{"compound": "pristine Mo(110)", "system": "surface Mo atom (bonded to 10 Mo, and to N of the adsorbate; 0.1 Å above the adsorbate-free surface's top heavy atom) beside the adsorbed product of the step NMe2* → MeN=CH2* + H* (earlier: NMe2 is adsorbed alone), surface concentration Γ = 0.89 nm⁻²", "method": "PBEsol ΔSCF on r²SCAN+rVV10 geometries", "remark": "its lab check passed, but had no case like this; the product may have lower forms", "core-level Mo 3d5/2 binding energy (from the Fermi level, calibrated to one measured line) [eV]": 227.80, "core-level Mo 3d5/2 binding-energy shift (relative to the substrate's own line) [eV]": -0.09}